Simulation summary

With r²SCAN, we obtain for Au₂GaTe₃ (space group Cc, No. 9) a lattice constant a of 7.613 Å, a lattice parameter b of 13.26 Å and a c-axis lattice parameter of 7.558 Å. Calculations on SSiTe (space group P2₁/c, No. 14) with r2SCAN+D3(BJ) yield a lattice constant a of 7.456 Å, a lattice parameter b of 7.682 Å, a c-axis lattice parameter of 6.665 Å, a calculated density of 3.572 g/cm3, an average nearest-neighbor distance of 2.261 Å and a lattice angle β of the conventional cell of 113.9 deg. Calculations on Ag substituting for Zn in MgHg2ZnTe4 (space group P3m1) (1 in 4) with r²SCAN yield a lattice constant a of 4.534 Å, a c-axis lattice parameter of 15.01 Å, an avg. dopant–NN distance (4 neighbors) of 2.781 Å and a volume change per atom of 0.237 %. With HSE, we obtain for F₆GaNiTl (space group P312, No. 149) a lattice constant a of 5.261 Å, a c-axis lattice parameter of 6.181 Å, a calculated density of 5.007 g/cm3, an average nearest-neighbor distance of 2.022 Å and a shortest interatomic contact of 1.906 Å. Calculations on P replacing N (P_N) in Ca₃MgN (space group Pm-3m, No. 221) (on 1 of 7 sublattice sites) with r²SCAN yield a lattice constant a of 5.077 Å, an avg. dopant–NN distance (6 neighbors) of 2.787 Å and a volume change per atom of 4.707 %. Calculations on CsNa5Bi2 (space group P3m1) with GGA-PBEsol yield a lattice constant a of 5.448 Å, a c-axis lattice parameter of 11.30 Å, a calculated density of 3.805 g/cm3, an average nearest-neighbor distance of 3.248 Å and a shortest interatomic contact of 3.091 Å. Calculations on Ge replacing P (Ge_P) (next to 2 Al and 2 In) in ordered In₀.₆₂₅Al₀.₃₇₅P₀.₂₅As₀.₇₅ (space group Cm, No. 8) (on 1 of 4 sublattice sites) with r²SCAN yield a lattice constant a of 27.48 Å, a lattice parameter b of 4.178 Å, a c-axis lattice parameter of 7.205 Å, an avg. dopant–NN distance (4 neighbors) of 2.550 Å and a volume change per atom of 0.873 %. With GGA-PBEsol, we obtain for Sb replacing S (Sb_S) (5-fold site) in NpS₂ (space group P4/nmm, No. 129) (12.5% Sb substitution) a lattice constant a of 4.007 Å, a c-axis lattice parameter of 7.368 Å, an avg. dopant–NN distance (5 neighbors) of 2.965 Å and a volume change per atom of 6.684 %.